Calculations on a Ga atom (bonded to 5 O; to 4 O without the defect; 3.02 Å from the defect) at an O vacancy with one H 3.9 Å away (charge -1; as H on metal; the missing O was bonded to 1 In and 2 Ga; the metals nearest to the vacant site are In at 1.4 Å, Ga at 1.7 Å, Zn at 2.2 Å, Ga at 2.8 Å and Zn at 3.6 Å) in amorphous indium gallium zinc oxide with an atomic ratio of In:Ga:Zn = 1:2:1 with r²SCAN (remark: such values missed their lab check; a learned potential made the glass; metals trap two of the electrons, and in HSE06 such forms are almost never as stable as charge +1) yield a quadrupole coupling C_Q of ⁷¹Ga of -12.5 MHz and a field-gradient asymmetry η of 0.65.

Calculations on an ordered monolayer of the sulfonic acid C10H5F17O3S (R-SO3H → RSO3* + H*, R = 1H,1H,2H,2H-perfluorodecyl, H* on a surface anion) on bare monoclinic ZrO2(001) (3.73 molecules per nm², 1 per cell) with BEEF-vdW on rev-vdW-DF2 geometries (remark: this kind of calculation missed its lab check; such changes were mostly too negative; the surface may rebuild to a lower form) yield a change in work function on coating (the step in the vacuum level, with no band bending) of 0.88 eV.